Ag4TiTe4 (I-42m) | PBE0+SOC | calculated smallest direct gap 2.369 eV
InTaO4 (Cmmm), +1.5% isotropic strain within the (001) plane | DFT-HSE06 | calculated smallest direct gap 4.027 eV | strain energy 5.317 meV per atom | mean in-plane stress σ_∥ (positive = tensile) 4.902 GPa
Y3Sc2Al2N7 (I4/mmm) | HSE12s | calculated smallest direct gap 1.243 eV | directional harmonic mean hole mass ⟨1/m_h*⟩⁻¹ 0.370 mₑ
PbHg2ZnS4 (I-42m), lattice fixed to that of CdHg2ZnS4 | DFT-PBEsol | calculated smallest direct gap 1.575 eV